compound, symmetry, method, mean density of states in a window of roughly ±0.2 eV centred on EF [states/eV per atom]
Ta3W5, Pmm2, N12, 0.799